- 9R-ZnS (R3m): r²SCAN+rVV10 harmonic mean of the directional hole effective masses 0.434 m₀; vs measured: ZnS (phase not stated): hole mass = 0.58 m_e
- Sr3ZrTi2O9 (P-3m1), on the lattice of Ba3ZrTi2O9: r²SCAN harmonic mean of the directional hole effective masses 1.250 m₀
- C14H14PtO16 (P-1): HSE06 (remark: doubtful) harmonic mean of the directional hole effective masses 4.803 m₀
- Na4HgP2 (R-3m), -1.5% uniaxial strain along [0001]: PBEsol harmonic mean of the directional hole effective masses 0.727 m₀, energy difference ΔE with respect to the unstrained lattice 1.306 meV per atom, stress along the uniaxial loading direction (positive for tension) -0.952 GPa
- rocksaline MgMoN2, +1% strain applied along the [11-20] axis: TASK harmonic mean of the directional hole effective masses 0.388 m₀
- Mg6GeO8 (Fm-3m): LDA harmonic mean of the directional hole effective masses 2.366 m₀
- Au2Cl8CsK (C2), sheared by +1.5% between the [010] and [001] axes: PBEsol (remark: doubtful) harmonic mean of the directional hole effective masses 3.718 m₀
- C4H4GaI3N2 (P-1), -3.6% equibiaxial strain in (010): r²SCAN+D3(BJ) (remark: doubtful) harmonic mean of the directional hole effective masses 1.739 m₀
- AuLaO2 (Pnnm), +1.5% equibiaxial strain in (010): r²SCAN (remark: doubtful) harmonic mean of the directional hole effective masses 1.064 m₀
- COS (R3m), at 4.5 gigapascals: r²SCAN+rVV10 harmonic mean of the directional hole effective masses 2.464 m₀
- C18H4F4N4Te4 (P-1): MS1 harmonic mean of the directional hole effective masses 2.074 m₀
- S2SeTeZn4 (Pm), -0.8% equibiaxial strain in (001): r²SCAN harmonic mean of the directional hole effective masses 0.332 m₀, energy difference ΔE with respect to the unstrained lattice 1.099 meV per atom, average in-plane normal stress (+ tensile, − compressive) -0.985 GPa
- Lu3Cu3SeS5 (P31m): r²SCAN+D4 harmonic mean of the directional hole effective masses 0.528 m₀
- Se2S (P21), at 2 GPa: MN15-L harmonic mean of the directional hole effective masses 0.863 m₀
- GaO4Sb (Pnc2): r²SCAN (remark: doubtful) harmonic mean of the directional hole effective masses 1.733 m₀
- Al4GaInSe6 (Cm), sheared by +2.25% between the [010] and [001] axes: r²SCAN+rVV10 harmonic mean of the directional hole effective masses 1.351 m₀